Simulation summary

α-cristobalite SiO2(101) with 4.9 Si-H per nm², etch step (*O)3SiH + HF(g) + H2O(g) → (*O)3SiF + H2(g) + H2O(g) (HF replacing H, with H2O as the proton's relay), 1.63 nm² cell; r2SCAN+rVV10 (remark: this method missed its lab check on barriers); activation barrier (from the adsorbed state) 1.17 eV; transition-state energy (relative to the separated reactants) 0.33 eV; reverse barrier (from the adsorbed products) 2.06 eV